{"compound": "anti-CdI2-type CW2", "method": "r²SCAN", "electronic DOS in a window of about ±0.2 eV centered on the Fermi energy [states/eV per atom]": 0.448, "mean Fermi speed [10⁵ m/s]": 7.173, "isotropic shear modulus μ (Hill approximation) [GPa]": 166.7, "Young's modulus (Voigt–Reuss–Hill average) [GPa]": 428.2, "elastic constant C11 [GPa]": 537.2, "elastic constant C12 [GPa]": 162.6, "measured": "CW2 (Fe2N type): Young's modulus 421 GPa"}
{"compound": "hexagonal hafnium ditelluride (HfTe2)", "space_group": "P6_3mc", "method": "MS-PBEl", "electronic DOS in a window of about ±0.2 eV centered on the Fermi energy [states/eV per atom]": 0.250}
{"compound": "cubic niobium monoxide (NbO)", "space_group": "Pm-3m", "method": "SCAN", "electronic DOS in a window of about ±0.2 eV centered on the Fermi energy [states/eV per atom]": 0.323}
{"compound": "orthorhombic AlNbF5", "space_group": "Immm", "system": "constrained to the VAlF5 lattice", "method": "GGA-PBEsol", "remark": "doubtful: a missing or small moment may come from starting with too little spin, or none", "electronic DOS in a window of about ±0.2 eV centered on the Fermi energy [states/eV per atom]": 1.575}
{"compound": "ScAuPd4", "space_group": "F-43m", "method": "HSE", "electronic DOS in a window of about ±0.2 eV centered on the Fermi energy [states/eV per atom]": 0.431}
{"compound": "Pt3SSe2Te3", "space_group": "P3m1", "method": "HSEsol", "electronic DOS in a window of about ±0.2 eV centered on the Fermi energy [states/eV per atom]": 0.194}
{"compound": "tetragonal Nb2Hf3C3N2", "space_group": "I4/mmm", "method": "GGA-PBEsol", "electronic DOS in a window of about ±0.2 eV centered on the Fermi energy [states/eV per atom]": 0.327, "isotropic shear modulus μ (Hill approximation) [GPa]": 192.3, "Young's modulus (Voigt–Reuss–Hill average) [GPa]": 470.8, "elastic constant C11 [GPa]": 540.0, "elastic constant C12 [GPa]": 218.4, "elastic constant C13 [GPa]": 112.7}
{"compound": "orthorhombic NiSrO2", "space_group": "Cmcm", "system": "constrained to the SrZnO2 lattice", "method": "r²SCAN", "electronic DOS in a window of about ±0.2 eV centered on the Fermi energy [states/eV per atom]": 0.355, "DOS spin polarization near EF [%]": -99.58, "largest single-site spin moment (m_max) [μ_B]": 1.530}
{"compound": "tetragonal Ni3Pd", "space_group": "I4/mmm", "method": "optB88-vdW", "electronic DOS in a window of about ±0.2 eV centered on the Fermi energy [states/eV per atom]": 1.659, "DOS spin polarization near EF [%]": -78.94, "largest single-site spin moment (m_max) [μ_B]": 0.689}
{"compound": "SrNbF6", "space_group": "Fm-3m", "system": "-3.6% uniaxial strain along [110]", "method": "r²SCAN", "electronic DOS in a window of about ±0.2 eV centered on the Fermi energy [states/eV per atom]": 1.795, "strain energy [meV/atom]": 1.521, "σ (uniaxial, tension positive) [GPa]": -0.567}
{"compound": "tetragonal ordered InAs0.5P0.5", "space_group": "P4/mmm", "system": "+2.25% [001]/[110] shear strain", "method": "DFT-LDA", "electronic DOS in a window of about ±0.2 eV centered on the Fermi energy [states/eV per atom]": 0.589, "mean Fermi speed [10⁵ m/s]": 6.706}
{"compound": "ScIrRuB2", "space_group": "I-4m2", "method": "r2SCAN+rVV10", "electronic DOS in a window of about ±0.2 eV centered on the Fermi energy [states/eV per atom]": 0.323}
{"compound": "cubic zirconium monotelluride (ZrTe)", "space_group": "F-43m", "method": "DFT-LDA", "electronic DOS in a window of about ±0.2 eV centered on the Fermi energy [states/eV per atom]": 1.901, "mean Fermi speed [10⁵ m/s]": 2.137}
{"compound": "tetragonal Al4CoCu2", "space_group": "P4/mmm", "method": "r²SCAN", "electronic DOS in a window of about ±0.2 eV centered on the Fermi energy [states/eV per atom]": 0.397, "isotropic shear modulus μ (Hill approximation) [GPa]": 75.06, "Young's modulus (Voigt–Reuss–Hill average) [GPa]": 189.8, "elastic constant C11 [GPa]": 256.3, "elastic constant C12 [GPa]": 41.89, "elastic constant C13 [GPa]": 99.63}
{"compound": "tetragonal GaV4Si", "space_group": "P4/mmm", "method": "GGA-PBEsol", "electronic DOS in a window of about ±0.2 eV centered on the Fermi energy [states/eV per atom]": 0.789}
{"compound": "tetragonal Ag6CaGe2", "space_group": "P4/mmm", "system": "+2% (001) biaxial strain, out-of-plane dimension fixed", "method": "DFT-LDA", "electronic DOS in a window of about ±0.2 eV centered on the Fermi energy [states/eV per atom]": 0.296}